DFT results

HSE06 gives KCaP in P4/nmm a net magnetization of 0.00 μB/atom.
r²SCAN gives Cu2OCl2 in Fddd, orthorhombic a net magnetization of 0.00 μB/atom.
r²SCAN predicts that NaBaSb (sodium barium antimonide) in Pnma, orthorhombic has a net magnetization of 0.00 μB/atom.
r²SCAN predicts that EuClF in P4/nmm has a net magnetization of 2.33 μB/atom.
r²SCAN predicts that Ca2IrSi2 (calcium iridium silicide) in C2/c, monoclinic has a net magnetization of 0.00 μB/atom.
r²SCAN gives Na2BeSiO4 in C2221 a net magnetization of 0.00 μB/atom.
r²SCAN predicts that BaLu2F8 (barium lutetium fluoride) in C2/m, monoclinic has a net magnetization of 0.00 μB/atom.
r2SCAN+rVV10 predicts that Cs2AgPdBr5 (cesium silver palladium bromide) in P4/mmm, tetragonal has a net magnetization of 0.00 μB/atom.
r²SCAN gives lead metatantalate in R3m, rhombohedral a net magnetization of 0.00 μB/atom.
PBE predicts that L12 HfPt3 in Pm-3m has a net magnetization of 0.00 μB/atom.
r²SCAN predicts that Na2ZnSnS4 (sodium zinc tin sulfide) in I-42m, tetragonal has a net magnetization of 0.00 μB/atom.
r²SCAN predicts that TaPtB (tantalum platinum boride) in Cmcm, orthorhombic has a net magnetization of 0.00 μB/atom.